{"compound": "Lu4Se3S", "space_group": "Pm-3m", "method": "PET-MAD-S 1.6 (machine-learned potential)", "transverse speed of sound in a polycrystal [km/s]": 2.001, "elastic Debye temperature [K]": 239.9}
{"compound": "YZrSe3(010) surface", "space_group": "P21/m", "system": "5.7 Å film", "method": "DFT-r2SCAN", "work function [eV]": 4.3}
{"compound": "TiAuAl(11-20) surface", "space_group": "P-6m2", "system": "4.3 Å film", "method": "MS-B86bl", "calculated band gap [eV]": 0.0}
{"compound": "GeSi5C2(11-20) surface", "space_group": "P3m1", "system": "8.4 Å film", "method": "BLYP", "remark": "doubtful: it includes the strain energy of another functional's geometry", "surface energy [J/m2]": 0.1}
{"compound": "Y4CuIn", "space_group": "P21/m", "system": "Sc_Y (12-fold site), 1 in 16", "method": "DFT-PBEsol", "substitution energy [eV]": 0.1}
{"compound": "MnNiSn(110) surface", "space_group": "F-43m", "system": "8.2 Å film", "method": "DFT-HSE06", "work function [eV]": 4.3}
{"compound": "PdMoP2", "space_group": "P63/mmc", "system": "neutral P_Pd, 32-atom cell, from the pure elements", "method": "DFT-PBEsol", "formation energy [eV]": 2.2}
{"compound": "Ta4Nb2C3", "space_group": "P3m1", "method": "PBEsol+DMFT", "largest lasting moment of a d shell in the paramagnet [μB]": 0.044, "largest instantaneous moment of a d shell [μB]": 1.680}
{"compound": "orthorhombic MgSiN2", "space_group": "Pna21", "system": "Au_Si, 12.5% Au", "method": "TASK", "net spin moment of the cell [μB]": 3, "largest spin moment on one atom [μB]": 0.767}
{"compound": "Sr2ZnPBi(110) surface", "space_group": "Cmc21", "system": "8.5 Å film", "method": "r2SCAN+rVV10", "ionization energy [eV]": 2.6}
{"compound": "CaNi4Si2(001) surface", "space_group": "P42/mnm", "system": "9.0 Å film", "method": "SCAN+rVV10", "density of states within about 0.2 eV of the Fermi level [states/eV per atom]": 0.657}
{"compound": "Cs2Se", "system": "(010) film, about 10 Å thick, with Rb for the outermost Cs", "method": "DFT-PBEsol", "ionization energy [eV]": 3.0}
{"compound": "Pb3Sn3S4TeSe", "space_group": "Cm", "method": "MS-B86bl", "remark": "doubtful: it includes the strain energy of another functional's geometry", "energy of mixing from Pb3Sn3S4Se2 and Pb3Sn3S4Te2 in the P3m1 structure [meV/atom]": 3.707}
{"compound": "CdBiS2Cl", "space_group": "C2/m", "method": "DFT-PBEsol", "formation energy [eV/atom]": -0.7}
{"compound": "Tm2Pd2In", "space_group": "P4/mbm", "method": "DFT-PBEsol", "net magnetic moment [μB/atom]": 0.5}
{"compound": "Ti3Ta2C4(001) surface", "space_group": "C2/m", "system": "13.0 Å film", "method": "DFT-r2SCAN", "mean distance to the nearest neighbour [Å]": 2.089, "distance between the film's outermost nuclei [Å]": 11.46, "shortest distance between two atoms [Å]": 2.017}